Computed values

## monoclinic Ga$_2$O$_3$, pair made of O-site S and a missing Ga atom, Ga site with 4 O neighbours at a mean 1.84 Å and O site with 3 Ga neighbours at a mean 1.87 Å, magnetic moment 1 μ_B at q = 0 and 0 μ_B at q = -1
DFT (r2SCAN) results
remark: the same atoms are lower as another defect; such energies were too low in their lab check
vertical photoionization energy (electron release from charge -1): 1.90 eV

## monoclinic HfO$_2$, pair made of O-site C and Hf-site Si, O site, CN = 4 (Hf), d$_{avg}$ = 2.20 Å, M = 0 μB (q = 0), 1 μB (q = -1)
DFT (r2SCAN) results
remark: it has rearranged away from the named sites; one charge is never the lowest (negative U); a lower electronic state was found; such energies were too low in their lab check
vertical photoionization energy (electron release from charge -1): 3.97 eV

## HfZrO4 [Pc], Y on Zr's site next to interstitial H, net spin 0 μB at charge 0 and 1 μB at charge -1
HISS results
remark: one charge is never the lowest (negative U); such values missed their lab check
vertical photoionization energy (electron release from charge -1): 1.54 eV

## monoclinic ZrO2 [P21/c], Tc on Zr's site, net spin 1 μB at charge -4 and 0 μB at charge -5
hybrid DFT (HSE06) results
remark: one charge is never the lowest (negative U); such energies were too low in their lab check
vertical photoionization energy (electron release from charge -5): 1.28 eV

## anatase TiO$_2$, Ti-site vanadium, N↑ − N↓ equivalent to 1 μB at q = 0 and 2 μB at q = -1
hybrid DFT (HSE06) results
remark: such energies were too low in their lab check
vertical photoionization energy (electron release from charge -1): 1.68 eV

## alpha-quartz SiO$_2$, pair made of Si-site C and O-site F, net magnetization 1 μB (q = 0), 0 μB (q = -1), metastable geometry for q = -1
hybrid DFT (HSE06) results
remark: it has rearranged away from the named sites; such energies were too low in their lab check
vertical photoionization energy (electron release from charge -1): 3.31 eV
vertical emission energy if radiative (hole capture at charge -1): 4.51 eV

## GaAs, interstitial C, N↑ − N↓ equivalent to 2 μB at q = 0 and 1 μB at q = -1
DFT (r2SCAN) results
remark: the spin is unsure; such energies were too low in their lab check
vertical photoionization energy (electron release from charge -1): 0.48 eV
vertical emission energy if radiative (hole capture at charge -1): 0.48 eV

## cubic Y$_2$O$_3$ [#206], Y-site Si, on Y bonded to 6 O at 2.28 Å on average, magnetization 0 μB per cell at charge -1 and 1 μB per cell at charge -2, not the lowest-energy form at charge -1
DFT (r2SCAN) results
remark: it has rearranged away from the named sites; such energies were too low in their lab check
vertical photoionization energy (electron release from charge -2): 1.65 eV